compound & symmetry & functional & remark & enthalpy of formation [eV/atom] & lab value \\
\hline
3R-LaCuO$_2$ & - & r2SCAN+D4 & - & -2.5 & - \\
beta-MnB & - & vdW-DF-cx & - & -0.5 & formation enthalpy = -75.3 kJ/mol (298 K) \\
Sc-Al compound Sc$_2$Al & P6$_3$/mmc & rev-vdW-DF2 & - & -0.4 & - \\
Cs2HgSn3Se8 & P212121 & RPBE & it relaxed far from the starting structure & -0.6 & - \\
Zr$_2$SnC MAX phase & P6$_3$/mmc & revPBE & - & -0.8 & - \\
NaBrO3 & P213 & PBE & - & -0.6 & formation enthalpy = -342.8 kJ/mol \\
cubic BaSnO$_3$ & Pm$\bar{3}$m & PBEsol & - & -2.3 & - \\
LaRhO3 & Pnma & optB86b-vdW & - & -2.3 & - \\